DFT results

Calculations on H2 adsorbed on a full inhibitor layer of HCOOH (bound by HCOOH + OH* → CHO2* + H2O; 1.4 per nm²) on methylated a-SiO₂ (SiOCH model) with 2.8 Si-CH₃ and 1.4 OH per nm² (surface cell area 1.45 nm²) with HSE06-D3(BJ)//r²SCAN+rVV10 (remark: r2SCAN+rVV10 missed its lab check on layers' densities and losses; one patch of a glass that a learned potential made; the slab may have a lower form) yield an energy of molecular adsorption, with negative values meaning bound of -0.11 eV.